Simulation summary

AlGaSe2Te [R3m, No. 160] (at 8 GPa) was studied in rev-vdW-DF2, where its DOS near E_F (about ±0.2 eV) equals 0.251 states/eV per atom.
Within revTPSS, Rh5AgP (rhodium silver phosphide) [P4/mmm, No. 123] (on the lattice of Pd5AgP) is found to have a DOS near E_F (about ±0.2 eV) of 1.156 states/eV per atom.
Within LDA, NbAlCo [P63/mmc] is found to have a DOS near E_F (about ±0.2 eV) of 0.503 states/eV per atom.
Within PBEsol, silicon-V is found to have a DOS near E_F (about ±0.2 eV) of 0.373 states/eV per atom and a ⟨v_F⟩ of 14.34 10⁵ m/s.
intermetallic Au7Cu [Fmmm, No. 69] was studied in HSE12s, where its DOS near E_F (about ±0.2 eV) equals 0.231 states/eV per atom.
BaNiPdP4 (barium nickel palladium phosphide) [I-4m2, No. 119] was studied in rev-vdW-DF2, where its DOS near E_F (about ±0.2 eV) equals 0.378 states/eV per atom.
Within HISS, intermetallic LaIrGa2 [Cmcm, No. 63] is found to have a DOS near E_F (about ±0.2 eV) of 0.467 states/eV per atom.
Within HSE03, intermetallic Pt2FeCo [Imm2, No. 44] is found to have a DOS near E_F (about ±0.2 eV) of 0.466 states/eV per atom, a spin polarization near E_F of -42.77 % and a largest on-site spin moment of 3.442 μ_B.
intermetallic ZnHf4In5 [P4/mmm, No. 123] was studied in LDA, where its DOS near E_F (about ±0.2 eV) equals 0.551 states/eV per atom.
CuAg5 [Cmmm] was studied in LDA (remark: doubtful: the k-mesh, or the interpolation on it, may be too coarse), where its DOS near E_F (about ±0.2 eV) equals 0.293 states/eV per atom.
Sr2Ni3O5 (strontium nickel oxide) [Cmmm, No. 65] was studied in LDA, where its DOS near E_F (about ±0.2 eV) equals 0.748 states/eV per atom, its spin polarization near E_F equals -30.49 % and its largest on-site spin moment equals 0.352 μ_B.
Within PBEsol, Cr3Co [Pm-3n] (+1.6% uniaxial strain along [001]) is found to have a DOS near E_F (about ±0.2 eV) of 1.446 states/eV per atom, a spin polarization near E_F of -9.37 %, a largest on-site spin moment of 0.694 μ_B, a MCA energy (positive for easy-axis anisotropy) of -0.006 meV/atom, a magnetocrystalline anisotropy energy density (positive for an easy axis) of -0.090 MJ/m³ and a m_L (most magnetic element) of 0.036 μ_B.
intermetallic Cd6Cu [R-3, No. 148] was studied in r2SCAN+SOC, where its DOS near E_F (about ±0.2 eV) equals 0.281 states/eV per atom.
intermetallic Ti2Co3Al [P4/mmm, No. 123] (-2.25% biaxial strain in the (001) plane, other dimensions held) was studied in TM, where its DOS near E_F (about ±0.2 eV) equals 0.490 states/eV per atom, its spin polarization near E_F equals 67.04 % and its largest on-site spin moment equals 0.998 μ_B.
Within PBEsol+D3(BJ), aluminum (Al) [Fm-3m, No. 225] (+2.25% shear strain between [001] and [110]) is found to have a DOS near E_F (about ±0.2 eV) of 0.374 states/eV per atom, a ⟨v_F⟩ of 14.72 10⁵ m/s, an energy relative to the unstrained structure of 1.327 meV/atom and a shearing stress of 1.292 GPa.
intermetallic SrHg2InBi [C2/m, No. 12] (+1% biaxial strain in the (010) plane) was studied in PBEsol (remark: doubtful), where its DOS near E_F (about ±0.2 eV) equals 0.274 states/eV per atom.